Simulation summary

formula; symmetry; system; theory; remark; result
Ru(0001), with a quarter layer of O in hcp hollows (2×2); -; "C atom (bonded to 2 H, N and C; C-N 1.47 Å, C-C 1.52 Å) of intact adsorbed Hf(NEtMe)4, coverage 0.57 per nm²"; r²SCAN ΔSCF on r²SCAN+rVV10 geometries; not checked against measurements; "core-level C 1s binding-energy shift (relative to C bonded to 2 H, N and C in gaseous Hf(NEtMe)4, after adding the adsorbate-free surface's work function) -0.16 eV; initial-state part of the C 1s shift (relative to C bonded to 2 H, N and C in gaseous Hf(NEtMe)4, after adding the adsorbate-free surface's work function) 2.38 eV; final-state (screening) part of the C 1s shift (relative to C bonded to 2 H, N and C in gaseous Hf(NEtMe)4, after adding the adsorbate-free surface's work function) -2.54 eV"
unsupported 10-cation-layer (111) slab cleaved from ferroelectric o-HfO₂ (Pca21); -; polar axis [001], coverage of 4 H₂O per 45 Å² on each face, with 1 H⁺ per 45 Å² shifted from the positive face to the negative face; one-shot HSE06 on r²SCAN+rVV10 orbitals and geometries; "not checked against measurements; some molecules are loosely bound and turn easily; sensitive to the arrangement of H; the k-mesh can miss a band edge"; "ionization energy at the positive polar face 6.94 eV; ionisation energy at the polarisation's negative face 5.61 eV"
InAlP₂ (P-4m2) doped with silicon to 6.8×10²⁰ cm⁻³ (6.25% of the indium sites); -; long-range-ordered alloy, regularly spaced neutral dopants, constrained to the pristine r2SCAN cell, no SO coupling; LAK on r²SCAN geometries; the same calculation in HSE06 missed its lab check; "conductivity effective mass along c (pristine host, rigid-band model, same electron density) 0.363 m₀; Drude effective mass transverse to the c axis of the dopant-free host with the same number of electrons in rigid bands 0.534 m₀"
amorphous indium gallium oxide with an atomic In:Ga ratio of 2:1; -; "In atom (bonded to 6 O; 2.43 Å from the defect) at interstitial H (charge +1; as a hydroxyl; nearest metals In at 2.4 Å, In at 2.4 Å, In at 2.7 Å, Ga at 2.7 Å and Ga at 2.9 Å)"; r²SCAN; "such values missed their lab check, which had only other elements; a learned potential made the glass"; "QCC C_Q for In-115 240 MHz; ηQ 0.81"
the aqueous oxidation of the Si-Si bond of SiH(SiH3)2-SiH3 (a cluster model of silicon) by HO2⁻; -; 1 further explicit water, etchant at 1 mol/L, multistep oxidation; ωB97M-V/SMD//B3LYP-D4; "this method missed its lab check; in ωB97M-V/SMD it lies below a neighboring minimum, so is no barrier from that side; with so few waters the separated reactants lie too high, so the etchant seems too reactive"; Gibbs free energy change at 25 °C from the separated reactants to transition state 1 (Si-O bond-forming step) 26.6 kJ mol⁻¹
IrSi; Pnma; Ge on Si's site, rich limits set by the pure elements or spontaneous vacancies, ignoring other compounds; RPBE on r²SCAN geometries; not checked against measurements; "heat of solution of bulk germanium at the Ir-rich limit -0.54 eV; heat of solution of bulk germanium at the Si-rich limit 0.78 eV"
hydroxylated (0001) surface of hexagonal La₂O₃ with 10.0 OH groups per nm²; -; reaction OH* + N2H4 → NHNH2* + H2O (surface group's replacement), 1.20 nm² supercell; transition-state theory on ωB97M-V//r²SCAN+rVV10; "not checked against measurements; the barrier may be largely the molecule's release from another site; the products lie above the transition state; the saddle may be that of another motion"; "log10(rate/s⁻¹) per free site from the gas at 1 Torr, 100 °C -5.9; log10(rate/s⁻¹) per free site from the gas at 1 Torr, 200 °C -4.5; log10(rate/s⁻¹) per free site from the gas at 1 Torr, 300 °C -3.5; log10(rate/s⁻¹) per free site from the gas at 1 Torr, 400 °C -2.8; log k (base 10, s⁻¹) referenced to the adsorbed state, T = 100 °C -4.7; log k (base 10, s⁻¹) referenced to the adsorbed state, T = 200 °C -1.1"
α-quartz SiO₂(0001) slab terminated with 9.7 fluorine atoms per nm²; -; "etch step (*O)SiF3 + ClF3(g) → *OClF2 + SiF4(g) (ClF3 breaking the last Si-O back bond; once the site has reacted with 1 HF), cell area 1.44 nm²"; HSE06-D3(BJ)//r²SCAN+rVV10; "not checked against measurements; a better way to the gas may need less"; desorption energy of the gas-phase product 0.17 eV
the aqueous equilibrium [Cd(C2O4)(H2O)4] + C2O4²⁻ ⇌ [Cd(C2O4)2(H2O)2]²⁻ + 2 H2O; -; ligand, in any protonation state: oxalate; ωB97M-V/SMD//B3LYP-D4 with 12 explicit outer waters; "this method missed its lab check; the method's mean absolute error on like measurements is 2.5 log units"; "common logarithm of the equilibrium binding constant at 25 °C 2.0; standard free energy of reaction (ΔG°_r, 25 °C) -11.6 kJ mol⁻¹"
amorphous In-Ga-Zn oxide (In:Ga:Zn = 5:1:6); -; O atom (bonded to 2 In and 1 Zn at 1.97 to 2.06 Å), defect-free, quenched sample 7; r²SCAN; "such values missed their lab check; a learned potential made the glass"; "¹⁷O QCC (C_Q) 6.32 MHz; ηQ 0.27"
(100) silicon substrate, originally bare with buckled dimers in a p(2×2) pattern, that has taken up 1.7 × 10¹⁴ H atoms cm⁻²; -; recoil ejection of SiH from the surface, 9.505 eV of recoil energy imparted along the outward normal to the entire SiH moiety, attached via 3 Si–Si bonds with its Si lying 1.38 Å beneath the topmost atom, 1.18 nm² simulation cell, 0 K, single run; r²SCAN molecular dynamics; -; "Δz of SiH at 6.91 fs 0.54 Å; Δz of SiH at 14.36 fs 1.06 Å; Δz of SiH at 23.42 fs 1.58 Å; Δz of SiH at 32.84 fs 2.03 Å; Δz of SiH at 44.25 fs 2.50 Å; Δz of SiH at 58.58 fs 3.02 Å"
reaction Ti(NH3)CpCl2* → Ti(NH3)CpCl* + Cl* on N/Ti-terminated TiN(100); -; -; r²SCAN+rVV10//rev-vdW-DF2; the same calculation in rev-vdW-DF2 missed its lab check; activation energy from the adsorbed reactant 0.08 eV
oxygen vacancy with incorporated nitrogen near the interface between amorphous Al₂O₃ and the amorphous InGaZnO₄ beneath it; -; 1.4 Å from interface 2 on the amorphous Al₂O₃ side; HISS; "one site in one model; a nearby site is lower; a lower state of another sort isn't counted; a lower structure may be missing; the passivant doesn't stay bonded at the defect; includes a wider rearrangement of the stack; an unsure charge correction; not checked against measurements"; "passivation reaction energy referenced to N₂ molecules, with the Fermi level at mid-gap of amorphous InGaZnO₄ (negative = exothermic) 1.59 eV; reaction energy of passivation by NH₃ with release of 3/2 H₂, Fermi level at midgap of amorphous InGaZnO₄ (negative = exothermic) 2.82 eV"
gaseous AlBr3(NHMe2); -; name: tribromo(dimethylamine)aluminium; binary-encounter-Bethe (BEB) theory on G0W0 levels//ωB97X-D3(BJ); not checked against measurements; electron energy at the ionization cross section maximum 64 eV
alpha-quartz germanium oxide; P3₁21, No. 152; germanium vacancy (V_Ge), overall spin moment 0 μB when the defect charge is -2, 1 μB when it is -3, metastable arrangement when it is -2; HSE; "a lower electronic state was found; one charge is never the lowest (negative U); an unsure charge correction; one vibration describes it poorly; from an extrapolated curve; such values missed their lab check"; Huang-Rhys parameter for charge state -3, from the relaxed geometry of charge state -2 170
substitutional N on an O site near the amorphous Al₂O₃/amorphous InGaZn₄O₇ interface; -; z = 1.0 Å into a-InGaZn₄O₇ (z = 0 at interface 1), bonding neighbors: 1 Al, 2 Ga, 1 Zn; r²SCAN; "one site in one model; includes a wider rearrangement of the stack; the same calculation in HSE06 missed its lab check"; "effective U for charge state +2 0.56 eV; effective U for charge state +1 -0.70 eV; effective U for charge state 0 0.53 eV"
the aqueous oxidation of the Si-As bond of SiH2(OH)-AsH2 (a cluster model of arsenic-doped silicon) by peracetic acid with HF; -; 3 further explicit waters, etchant at 1 mol/L, its parts already together, multistep oxidation; B3LYP-D4/C-PCM; this method missed its lab check; free energy difference at 25 °C between the two points that fix the ωB97M-V barrier (upper minus lower) 69.9 kJ mol⁻¹
W_Mg-doped MgZnO₂ (Pmc21) at 6.25% site fraction, 1.3×10²¹ W/cm³; -; ordered alloy, neutral dopants (periodic supercell), pristine r2SCAN lattice, site symmetry Cs, spin-orbit coupling excluded; LAK on r²SCAN geometries; "not checked against measurements; another form is close in energy, and other methods may prefer it"; "first moment of the minority-spin W d-derived conduction-band level, measured from the VBM 5.30 eV; bottom of the W d level in the conduction band in the minority-spin channel, referenced to the valence band maximum 4.83 eV; upper edge of the minority-spin tungsten d level in the conduction band above the valence-band maximum 5.88 eV; electron filling of the minority-spin tungsten d level within the conduction band 0.0 %; W weight of the minority-spin W d level in the CB 56 %"
a shorted capacitor of wurtzite Zn0.67Mg0.33O (0001) between Al-ended NiAl(001) electrodes; -; 8 cation planes thick, ordered alloy with zigzag chains of the rarer cation, CsCl-type NiAl strained to fit the film, single domain; RPBE on r²SCAN+rVV10 geometries; "the same calculation in r2SCAN+rVV10 missed its lab check; an interface reacted; sensitive to the k-mesh; carriers spilled into the film in r2SCAN+rVV10, so barriers and fields reflect a pinned band edge, not the interface; includes any change in the interface's bonding"; change in electron Schottky barrier height on polarization reversal (P away from minus toward the electrode) -0.35 eV
MgZn7Se8; F-43m; interstitial Mn, an ordered alloy; HSE; "a lower state may be missing; a further charge may be stable; this method missed its lab check"; "highest stable defect charge state 2 e; q_min (lowest stable charge state) 0.00 e"
clean W(110) surface; -; C atom (bonded to H, 2 C and Hf, and to W of the surface) of intact adsorbed HfCp(NMe2)3, surface coverage 0.88 nm⁻²; PBEsol ΔSCF on r²SCAN+rVV10 geometries; "its lab check passed, but had no case like this; partly dissociated, with a bond stretched by over 18%"; C 1s core-level binding energy (CLBE, Fermi-level reference, aligned to one measured peak) 284.13 eV
[Te(HO₂)₂(OH)₂(H₂O)] species in an aqueous medium; -; "distorted square pyramidal, singlet, ligand bound by 2 O, protonated at O ×2; ligand, in any protonation state: peroxide"; ωB97M-V/SMD//B3LYP-D4 with no outer waters; -; "min. WBO(Te–O_L) 0.50; maximum Wiberg bond index between Te and ligand O 0.53; minimum tellurium–hydroxide Wiberg bond index 0.73; highest WBI among the Te–OH bonds 0.74; Wiberg index of the tellurium–water bond 0.08"
Ge(001)-(2×1) with no spectator adsorbates around the reaction site; -; "reaction GaCH3* → Ga* + CH3* (decomposition of an adsorbed fragment; the group's CH3 moves to a surface Ge atom that is three or more bonds from its site) bridging neighbouring atoms of two dimers in one row (Ge and Ge), 2.56 nm² supercell"; r²SCAN+rVV10; not checked against measurements; "reaction energy (negative = exothermic) -0.30 eV; reaction energy into the product at the optimal site identified -0.77 eV"
reaction SiH3N(CH3)2* → N(CH3)2* + SiH3* on Si-terminated PtSi(011) (axes b < a < c) precovered with 15.8 Si per nm²; -; supercell area of 1.58 nm²; RPBE//rev-vdW-DF2; "the surface itself rearranges; the search may have missed a lower arrangement of the layer; DFT didn't follow the whole path"; "activation energy from the adsorbed reactant 0.31 eV; transition-state level on the energy profile, with the gas-phase reactant as zero 0.40 eV; transition-state energy relative to that on the clean surface, both referenced to the gas phase 0.18 eV"